Calculated properties

| Crystal | Method | Cell volume per atom [Å^3/atom] |
|---|---|---|
| half-Heusler ScNiSb | WC | 18.3 |